Calculations on an O atom (bonded to 1 In, 1 Ga and 1 Zn at 1.83 to 2.10 Å) (the higher in coupling of 2 such) in amorphous In-Ga-Zn oxide (In:Ga:Zn = 4:2:3) (defect-free, quenched sample 6) with LAK on r2SCAN geometries (remark: such values missed their lab check; a learned potential made the glass) yield a quadrupole coupling C_Q of ¹⁷O of 4.96 MHz.